Calculated properties

wurtzite GaN (P63mc), Si on Ga's site next to a vacancy of Ga, charge 0, spin 1, about C1 symmetry, nucleus: Ga with 4 N at 1.91 to 1.99 Å, 5.15 Å from the atom with the most spin | PBEsol on HSE06 geometries (remark: the ground state is unsure; the isotropic part lacks core polarization) | isotropic ⁶⁹Ga hyperfine coupling a: -43.9 MHz | axial ⁶⁹Ga hyperfine coupling b (A∥ = a + 2b): 0.56 MHz